{"compound": "La₂CeIr₉", "space_group": "R3m, rhombohedral", "method": "PET-OMat-S (machine-learned potential)", "average volume per atom [Å^3/atom]": 19}
{"compound": "chalcopyrite CuGaSe2", "space_group": "I-42d", "method": "DFT-PBEsol", "remark": "doubtful: the gap is so narrow that the bands may be crossed or inverted", "calculated bandgap energy [eV]": 0.1, "experiment": "band gap = 1.68 eV (chalcopyrite)"}
{"compound": "WGe₂(100) surface", "space_group": "I4/mmm, tetragonal", "system": "14.9 Å film", "method": "DFT-PBEsol", "average nearest-neighbour interatomic distance [angstrom]": 2.647, "film thickness t from the outermost nuclear positions [angstrom]": 13.35, "shortest interatomic distance [angstrom]": 2.553}
{"compound": "InGaAl₂O₆", "space_group": "R3, rhombohedral", "method": "DFT-PBE", "average volume per atom [Å^3/atom]": 10}